DFT results

Ta2Co [I4/mcm], Zr substituting for Ta, 1 in 16 / hybrid DFT (HSE06) / substitution energy: 0.3 eV
SnSi₅C₆ [P-4m2], point defect Ga_Sn, site fraction 1/4 / DFT (PBEsol) / substitution energy: -0.7 eV